Calculated properties

DFT-HSE06 run on Cu_Ga near the a-Al2O3/a-InGa3Zn2O8 interface, 0.4 Å deep in the a-InGa3Zn2O8 layer measured from interface 1, bonded to 4 O (remark: one site in one model; this method missed its lab check) finished: isotropic HFCC (63Cu) of the atom with the largest spin population, charge state +1 = -380.0 MHz